DFT results

Ca3Ag2Ge4 (C2/m), (010)-oriented surface, slab thickness = 6.5 Å / GGA-PBEsol / surface energy σ 0.9 J m-2
α-FeSi2, point defect In_Si, site fraction 1/16 / HSE / substitution energy 1.3 eV
CrSeBr (Pmmn) / rVV10 (remark: without LO-TO splitting) / top zone-centre optical mode 279 cm-1
CaLa3Ti4O12 (Pm) / r²SCAN / cell length a 5.520 Å / b 7.845 Å / lattice parameter c 5.555 Å
SrS2 (C2/c), neutral point defect v_S, Sr-rich case, periodic cell with 24 atoms / r2SCAN+D3(BJ)-ATM / formation energy E_f -1.6 eV
Y8Sb3Te4S (R-3m), point defect Sn_Sb, site fraction 1/6 / r2SCAN+rVV10 / substitution energy 0.8 eV
Co2Pd3 (R-3m), neutral point defect v_Pd (next to 3 Co and 9 Pd), 35-atom simulation cell / PBEsol+DMFT / largest long-lived d-shell local moment in the paramagnetic state 1.572 μ_B / instantaneous d-shell moment (maximum over sites) 1.903 μ_B
Tl2MnSnCl6 (R-3), (11-20)-oriented surface, slab thickness = 11.1 Å / GGA-PBEsol (remark: not the ground state) / surface energy σ 0.1 J m-2
MgSc4Al5 (P4/mmm), (101)-oriented surface, slab thickness = 6.2 Å / DFT-LDA / work function Φ 3.9 eV
SrZrPt2 (P4/mmm), (110) surface, 9.6 Å film / r2SCAN+SOC / computed band gap E_g 0.0 eV
Hf2Zr2CN (Cmmm), point defect Cl_N, site fraction 1/4 / HSE / density of states within about 0.4 eV of the Fermi energy 0.368 states/eV per atom
CsAgAu2Se2 (C2/m), neutral Se-on-Ag antisite, 36-atom cell / DFT-LDA (remark: doubtful) / net spin magnetic moment per cell 0.496 μ_B / maximum local spin moment 0.196 μ_B